First-principles data

| Formula | Space group | System | Theory | Remark | Result |
|---|---|---|---|---|---|
| Cr4Se8Sn | F-43m | neutral antisite Sn on the Se sublattice (SnSe) (3-fold site), 26-atom host supercell, chemical potentials taken from the elemental phases | LDA | doubtful: it includes the strain energy of another functional's geometry | defect formation enthalpy ΔHf 2.08 eV |
| S2Se4Sn2Zr | Cm | two-dimensional (2D) nanosheet, 1L | HSE06+D3 | - | calculated bandgap energy 1.17 eV |
| YInSnBr6 | P312 | (11-20) surface, 3.7 Å film | LDA | - | calculated bandgap energy 2.39 eV |
| ordered Sn0.25Si1.25Ge0.5C | Pmm2 | neutral antisite Ge on the Sn sublattice (GeSn), 48-atom simulation cell | r²SCAN | - | average displacement of first-nearest-neighbor atoms away from the defect site -0.145 angstrom; maximum atomic displacement in the host lattice 0.154 angstrom |